Calculated properties

crystal	symmetry	case	functional	result
ordered Hf0.2Ti0.8C	I4/m	neutral C-site vacancy (next to 1 Hf and 5 Ti), 40-atom supercell	HSE06 hybrid DFT	DOS near E_F (about ±0.4 eV) 0.128 states/eV per atom
Mn2Rh3Sb (10-10)	P-3m1	15.0 Å thick film	r2SCAN meta-GGA	calculated energy band gap 0.0 eV